- Mg8SeTe7 (Pmm2): LDA CBM effective mass 0.16 m0